At the r2SCAN+rVV10 level, C22H34Co2N2O20 (P-1) shows a C 2p orbital occupancy per atom of 2.4, a C 2p-band center vs. VBM (occupied states) of -6.20 eV, an O 2p orbital occupancy per atom of 4.8 and an O 2p-band center vs. VBM (occupied states) of -5.07 eV.
At the DFT (r2SCAN) level, Y4PdPSe2 (P2/m) shows a volume-specific absorption cross-section σ_abs/V of a small sphere in H₂O (400–700 nm) of 15 μm²/μm³ and a volume-specific absorption cross-section σ_abs/V of a small sphere in H₂O (700–1350 nm) of 15 μm²/μm³.
According to r2SCAN+rVV10, C10H12N4O3 (P21, monoclinic) has an E_hull of 265 meV atom⁻¹, an E_coh per atom of 4.78 eV/atom and a calculated density of 1.63 g/cm3.
According to DFT (r2SCAN), lithium orthotitanate (Cmcm, orthorhombic) has a Pugh's ratio B/G of 1.89, a longitudinal wave speed cL of 7.51 km/s, a transverse wave speed cT of 4.19 km/s, a mean acoustic wave velocity of 4.66 km/s, a Debye temperature θD of 647 K and a minimum lattice contribution to the thermal conductivity of 1.9 W/m-K.
According to r2SCAN+rVV10, K2AcPaTe4 (P2/m, monoclinic) has a mean atomic volume of 38.4 A^3/atom.
According to DFT (r2SCAN), NaLiTlF5 (C2/c, monoclinic) has a calculated lowest direct bandgap of 3.94 eV and a bandgap calculated with spin–orbit coupling (SOC) of 3.86 eV.
At the r2SCAN+U level, RbBe2CrF8 (R-3, rhombohedral) shows an average spin moment per Cr atom including induced moments of 3 μB.
According to DFT (r2SCAN), TaW3 (P4/mmm, tetragonal) has a volume-specific absorption cross-section σ_abs/V of a small sphere in H₂O (400–700 nm) of 12 μm²/μm³ and a volume-specific absorption cross-section σ_abs/V of a small sphere in H₂O (700–1350 nm) of 4.4 μm²/μm³.